DFT results

When YInCu$_{2}$O$_{4}$ (yttrium indium copper oxide) [#166] ((1,1) superlattice) is calculated with PBEsol+U, the reciprocal of the direction-averaged inverse hole effective mass is 6.356 m₀.
We ran DFT (LDA) on MgInGaHfO6 [R3] and found that its reciprocal of the direction-averaged inverse hole effective mass is 2.525 m₀.
We ran HLE16 on CsLiZnTe$_{2}$ (cesium lithium zinc telluride) [#119] and found that its reciprocal of the direction-averaged inverse hole effective mass is 0.861 m₀.
When MgGa2SeSTe2 [#1] is calculated with r²SCAN+rVV10, the reciprocal of the direction-averaged inverse hole effective mass is 0.349 m₀.
When Mg$_{2}$PbSnSe$_{4}$ (magnesium lead tin selenide) [#10] is calculated with WC, the reciprocal of the direction-averaged inverse hole effective mass is 0.225 m₀.
When Li$_{2}$CdBr$_{4}$ (lithium cadmium bromide) [#111] is calculated with r²SCAN+D3(BJ)-ATM, the reciprocal of the direction-averaged inverse hole effective mass is 1.195 m₀.
When Rb$_{4}$Pd$_{2}$SeS$_{3}$ [#8] is calculated with DFT (r2SCAN) (remark: doubtful), the reciprocal of the direction-averaged inverse hole effective mass is 1.226 m₀.
We ran mBEEF on CsNa$_{4}$CuO$_{2}$Se [#123] and found that its reciprocal of the direction-averaged inverse hole effective mass is 0.720 m₀.